Calculated properties

Crystal	Space group	System	Method	Result
Cd2MgSeTe2 (010) surface	Cm	11.2 Å film	DFT (r2SCAN)	mean distance to the nearest neighbour 2.653 Å; distance between the film's outermost nuclei 9.609 Å; shortest distance between two atoms 2.496 Å
HfTiVN3	P-3m1	Zr substituting for Ti, 16.7% Zr	DFT (r2SCAN)	lattice constant a 3.082 Å; lattice constant c 14.74 Å; mean distance from the doped site to its 6 nearest neighbours 2.218 Å; change in volume per atom 1.558 %
GaBNP	R3m	(11-20) surface, 9.6 Å film	PBE+D4	ionization potential 5.1 eV
BiN3Sc2 (010) surface	Immm	9.6 Å film	SevenNet-l3i5 (machine-learned potential)	surface energy 0.4 J/m²